Calculated properties

Task: estimate the DFT-PBEsol result for a barium-on-cesium substitution in cubic Cs₂KMoF₆ (space group Fm3̄m, #225) (1 of 6 replaced).
Answer: calculated widest gap in the density of states around EF 1.054 eV and calculated E_LUMO − E_HOMO 0.000 eV

Q: What does HISS give for trigonal YSc₂S₃ (space group P3̄m1, #164)?
A: The D(E) averaged from about 0.4 eV below to about 0.4 eV above EF is 0.424 states/eV per atom.

Q: What does DFT (r2SCAN) give for Mg2Cd2TeS3 (space group Cm)?
A: The electron band mass is 0.21 m0.

Q: What does rVV10 give for a free-standing 2D crystal of trigonal AlPSiS (space group P3m1, #156) (number of layers: 2)?
A: The energy of cleavage is 0.4 J m-2.

Task: estimate the DFT (LDA) result for tetragonal Sc₃PtNi₂ (space group P4/mmm, #123).
Answer: D(E) averaged from about 0.4 eV below to about 0.4 eV above EF 0.679 states/eV per atom

Task: estimate the r²SCAN+D3(BJ)-ATM result for a neutral strontium-on-thallium antisite (site 2 of 2) in rhombohedral ordered Ba₀.₅Sr₀.₅TlI₃ (space group R3, #146) (supercell of 30 atoms).
Answer: net magnetic moment of the simulation cell (spin only) 1 μ_B and largest single-site spin moment (m_max) 0.357 μ_B

Q: What does DFT-PBEsol give for a gallium-on-silicon substitution in tetragonal YCuSi (space group P4/nmm, #129) (1 of 8 replaced)?
A: The energy of substitution is 0.6 eV.

Task: estimate the DFT (r2SCAN) result for Pb substituting for Ga (site 3 of 7) in Ga7PAs5Sb (space group P1) (1 in 14) (remark: doubtful).
Answer: energy of substitution 1.7 eV

Task: estimate the DFT (r2SCAN) result for hexagonal Rh₃Sn (space group P6₃/mmc, #194).
Answer: heat of formation -0.3 eV/atom

Q: What does MACE-MPA-0 (machine-learned potential) give for the (101̄0) face of hexagonal BaCu₂Si (space group P6₃/mmc, #194) (7.2 Å slab)?
A: The specific surface energy is 0.9 J m-2.

Q: What does DFT (r2SCAN) give for K substituting for Ba in BaIrF6 (space group R-3m) (1 in 8)?
A: The unit-cell parameter a is 7.498 Å, the lattice constant c is 7.266 Å, the mean dopant-site bond length (CN = 12) is 2.893 Å and the change in cell volume per atom is 0.291 %.

Q: What does hybrid DFT (HSE06) give for a nitrogen-on-oxygen substitution (next to 1 Mg and 2 Ni) in monoclinic Mg₂Ni₃O₈ (space group C2/m, #12) (1 of 16 replaced) (remark: doubtful: it includes the strain energy of another functional's geometry)?
A: The energy of substitution is 3.5 eV.

Task: estimate the hybrid DFT (HSE06) result for a (0001)-oriented film of Sc₃Zr (roughly 8 Å in thickness, outermost Sc sites occupied by Y).
Answer: D(E) averaged from about 0.2 eV below to about 0.2 eV above EF 1.001 states/eV per atom

Task: estimate the WC result for the (010) face of orthorhombic MgTiAu₄ (space group Cmmm, #65) (17.2 Å slab).
Answer: D(E) averaged from about 0.2 eV below to about 0.2 eV above EF 0.576 states/eV per atom

Task: estimate the hybrid DFT (HSE06) result for a neutral Sb-on-Ru antisite in NdRu4Sb12 (space group Im-3) (34-atom cell, from the pure elements) (remark: doubtful: it includes the strain energy of another functional's geometry).
Answer: defect formation enthalpy ΔHf 5.7 eV

Q: What does PET-MAD-S 1.6 (machine-learned potential) give for tetragonal BeZnGe₂As₄ (space group I4̄2m, #121)?
A: The B0 is 67 GPa.